- AuGaSeTe (R3m), +0.5% biaxial strain in the (0001) plane: DFT (PBEsol) lattice constant a 4.316 Å, lattice constant c 20.31 Å, density 7.193 g/cm³, mean distance to the nearest neighbour 2.503 Å, shortest distance from Te to its first shell of neighbours 2.731 Å, strain normal to the (0001) plane -0.380 %
- Co1 O4 V1 (Cmmm, #65), +1% biaxial strain in the (100) plane: DFT (PBE) volume 9.5 Å³ per atom
- S1 Se1 Sn1 (P3m1, #156), +1.6% biaxial strain in the (0001) plane: LDA (VWN) hole mass (harmonic mean over directions) 1.023 m_e
- Bi2 O8 P1 Ta1 (Cm, #8): SevenNet-l3i5 (machine-learned potential) volume 12.5 Å³ per atom